- BaSr3Ni4Si4 (barium strontium nickel silicide) [No. 107]: PET-MAD-S 1.6 (machine-learned potential) lowest ω_opt(Γ) (< 0 if imaginary) 76.49 cm^-1
- RbKTl2BrCl3 [No. 6]: LDA (remark: doubtful) directional harmonic mean hole mass ⟨1/mh*⟩⁻¹ 1.322 m_e
- TiZrGe (titanium zirconium germanide) [No. 25]: SevenNet-0 (machine-learned potential) (remark: without LO-TO splitting) highest phonon wavenumber at q = 0 (without LO–TO splitting) 240 cm^-1
- PdInO2 [P63/mmc]: optPBE-vdW lowest ω_opt(Γ) (< 0 if imaginary) 40.01 cm^-1